Computed values

gas-phase reaction AlH2(CH2CHCH2) → AlH(CH2CHCH2) + H by r²SCAN-D4//PBE0-D3(BJ) (remark: not checked against measurements) → reaction enthalpy at 298 K 321.0 kJ/mol
OH-terminated amorphous TiO2 (4.1 OH nm⁻²), pyridine adsorbed, 1.46 nm² supercell, gas pressure 10 Pa by transition-state theory on optB88-vdW//r²SCAN+rVV10 (remark: not checked against measurements; one patch of a glass that a learned potential made) → log10 of the equilibrium fractional coverage by the intact molecule, ignoring reactions (250 °C) -0.6
wurtzite Al0.67Sc0.33N doped with Be on 18.8% of cation sites and charge-compensated by vacancies on 6.25% of the N sites, zero external stress, random alloy modelled by one Al23Sc16Be9N45 SQS by r²SCAN → longitudinal sound speed along c at open circuit 8.43 km/s
a shorted capacitor of wurtzite Al0.67Sc0.33N (0001) between Si-ended CoSi2(111) electrodes, 8 cation planes thick, ordered alloy with zigzag chains of the rarer cation, fluorite-type CoSi2 strained to fit the film, abrupt single-domain model by LDA on r²SCAN+rVV10 geometries (remark: the same calculation in HSE06 missed its lab check; an electrode reconstructed) → electron barrier (interface that the polarization points away from) 0.69 eV, electron barrier (interface that the polarization points toward) 0.80 eV, hole barrier (interface that the polarization points away from) 2.10 eV, hole barrier (interface that the polarization points toward) 1.99 eV
3C-carborundum in F-43m, Au dopant on a C site, charge state +3 by PBEsol (partly with r²SCAN force constants) + T-matrix (remark: not checked against measurements; the defect's scattering is probably a little low; a weak resonance can come from the cell's size; from a small supercell, whose images affect the defect strongly) → resonant phonon-scattering frequency 2.3 THz
orthorhombic silicon carbodiimide nitride in Aea2, H dopant on a N site, Wyckoff position 8b, coordinated by 1 C at an average distance of 1.21 Å, chemical potentials referenced to the elemental phases (Δμi = 0) by HSE06 (remark: not checked against measurements) → formation energy with Fermi level in mid gap 2.21 eV, most stable charge with Fermi level in mid gap 0.00 e, formation energy with Fermi level at valence band top (charge +2) -0.11 eV, formation energy with Fermi level at valence band top (charge 0) 2.21 eV, formation energy with Fermi level at valence band top (charge -2) 11.49 eV
polar orthorhombic (Pca21) ZrO2 with Y on 6.25% of the cation sites and compensating vacancies on 1.56% of the O sites, (111)-oriented film at -2% biaxial strain, single Zr30Y2O63 special quasirandom structure by r²SCAN+rVV10 → volume per cation site 33.54 Å³, mean polar displacement of the anions from their fluorite sites 0.277 Å, mean in-plane stress (positive if tensile) -7.6 GPa
low-k organosilicate glass (SiCOH) with a 1:3 CH3:Si ratio (Si30C10O55H30 supercell), one HCl molecule, lowest-energy interstitial site of one cell, centre 2.58 Å from the nearest pristine host atom, shortest contact with the host H···O 1.78 Å, static configuration by r²SCAN+rVV10 (remark: the glass is a bond-switching model) → Bader charge of the molecule -0.02 e, bond length in the molecule 1.304 Å, largest displacement of an atom of the glass 0.18 Å, strain energy of the glass 0.04 eV
the aqueous cleavage of the Si-N bond of Si(NH2)3-NHBH2 (a cluster model of SiBN) by F⁻, 3 further explicit waters, etchant at 1 mol/L, associative path by PBE0-D3(BJ)/SMD//B3LYP-D4 (remark: this method missed its lab check; ωB97M-V's Si-N barriers are far below those from measured etch rates) → Gibbs energy barrier at 25 °C (largest rise from the reactants or any minimum reached first) 109.0 kJ/mol, log10 of the Eyring rate per bond in s⁻¹ (25 °C, 1 mol/L of etchant) -6.3
reaction BC* → B* + C* on Si-terminated tetragonal WSi2(112) by RPBE//rev-vdW-DF2 (remark: not checked against measurements; an adsorbed atom has sunk below the surface; the surface itself rearranges) → reaction energy (each species adsorbed separately) 0.92 eV
(CH3)2NNH2* → CH3N(CH2)NH2* + H* on EtCp-precovered Ru(0001) (1.9 EtCp/nm²), surface cell area 1.59 nm² by harmonic transition-state theory on rev-vdW-DF2 (remark: this method missed its lab check on clean surfaces' barriers; any barrier to entering the layer is left out; may be too fast, as any rise to the separated fragments isn't counted) → log10 of the reaction probability per collision from the gas (300 °C, if the layer doesn't block it) -1.3
gaseous Zr(OH)(OMe)3 by PBE0-D3(BJ) → shortest Zr-O distance (centre to ligand) 1.922 Å, longest Zr-O distance (centre to ligand) 1.933 Å, intrinsic atomic orbital charge on the central Zr 1.63 e, Bader charge on the central Zr 2.67 e
gaseous AlCl(AsH3), name: (arsine)chloroaluminium by binary-encounter-Bethe (BEB) theory on Hartree-Fock orbitals with an ωB97M-V threshold (remark: not checked against measurements) → total electron-impact ionization cross section at 70 eV 11.9 Å², total electron-impact ionization cross section at 100 eV 10.9 Å², total electron-impact ionization cross section at 200 eV 7.97 Å², total electron-impact ionization cross section at 500 eV 4.38 Å², total electron-impact ionization cross section at 1000 eV 2.58 Å²
VN(110)/Pca2_1-Hf0.5Zr0.5O2(001)/VN(110) heterostructure under short-circuit boundary conditions, 8 cation planes thick, ordered alloy, rock-salt VN strained to fit the film, single domain, polarization counted from cubic fluorite, at the interface that the polarization points away from by r²SCAN+rVV10 (remark: not checked against measurements; the electrode is strained by up to 6.4%; an electrode reconstructed; an interface reacted; the film reconstructed here) → distance from the film's outermost cations to the electrode's first plane 2.38 Å, buckling of the electrode's first plane 1.42 Å, Bader charge of the nearer half of the electrode 1.72 e/nm², mean Bader charge of the film's outermost O -1.27 e, greatest height of the film's O beyond its outermost cations 2.71 Å
decomposition of adsorbed Al(Me-amd)(C2H5)2 to surface-bound Al(Me-amd)(C2H5) and C2H5 fragments over Al/Ni-terminated NiAl(110), Me-amd: N,N'-dimethylacetamidinate by harmonic transition-state theory on r²SCAN+rVV10//rev-vdW-DF2 (remark: the same calculation in rev-vdW-DF2 missed its lab check on barriers) → log10 of the forward rate constant in s⁻¹ (200 °C) 11.2, log10 of the forward rate constant in s⁻¹ (300 °C) 11.6, log10 of the forward rate constant in s⁻¹ (400 °C) 11.9, log10 of the backward rate constant in s⁻¹ (300 °C, per site at unit coverages) 9.6, log10 of the reaction probability per collision from the gas (300 °C) 0.0
gaseous SiH2BrI, name: bromoiodosilane by ωB97M-V//ωB97X-D3(BJ) (remark: not checked against measurements) → adiabatic electron affinity 0.91 eV, anion vertical detachment energy 2.56 eV